DFT results

* Cr1 Cu3 Pd3 (space group P63/m): PET-OMat-S (machine-learned potential) (remark: not the ground state) bulk modulus 141 GPa
* Ag14MnAu (space group P-1): PET-OMat-S (machine-learned potential) bulk modulus 88 GPa
* KNa2LaI6 (space group R3): MACE-MPA-0 (machine-learned potential) bulk modulus 12 GPa
* Se4 Sn1 Zr1 (space group P-1): rVV10 (remark: doubtful: it relaxed to a cell whose proportions differ from the given one's by over 8%) bulk modulus 34 GPa
* Zr4AsSeS4 (space group Cm): SevenNet-0 (machine-learned potential) bulk modulus 58 GPa
* Ir2 Mg1 Rh1 Y3 Zn2 (space group Amm2): DFT-PBEsol bulk modulus 112 GPa
* Al1 C3 Ta2 Ti2 (space group P3m1): HSE03 bulk modulus 220 GPa
* Al1 Cs2 H5 (space group P4/mmm): DFT-PBEsol bulk modulus 20 GPa